- 2H-MoSe2 [P63/mmc], Au on Mo's site: r2SCAN+rVV10 (remark: this charge state isn't settled) nearest-neighbour Au–Se distance, charge state -2 2.46 Å, displacement of Au from the lattice site in charge state -2 0.61 Å